Computed values

CrGeON (Pmc2_1)
functional: r²SCAN
hull distance: 569 meV per atom
cohesive energy: 4.39 eV per atom
density: 4.73 g/cc

Fe5ZnGa2 (I4/mmm)
functional: r²SCAN
magnetization M: 1.56 μ_B/atom

Cr3Pd12Ga (P4/mmm)
functional: r²SCAN
atomic volume: 14.7 Å3/atom

CoRh5S8 (F-43m)
functional: r²SCAN
band-gap shift per unit pressure: -29.9 meV/GPa
calculated bandgap volume deformation potential α_V: 3.28 eV
d ln M/d ln V: 2.10
modulus of hydrostatic compression: 110 GPa